Calculated properties

| Compound | System | Theory | Remark | Free energy of adsorption with harmonic vibrational contributions at 200 °C and 10 Pa [eV] | Free energy of adsorption with harmonic vibrational contributions at 300 °C and 10 Pa [eV] |
|---|---|---|---|---|---|
| Al(Me-amd)I2 on NiAl(110), mixed Al/Ni termination | Me-amd: N,N'-dimethylacetamidinate | r²SCAN+rVV10//rev-vdW-DF2 | the same calculation in rev-vdW-DF2 missed its lab check on binding energies; some starts fell apart, so it may be short-lived | -0.26 | 0.08 |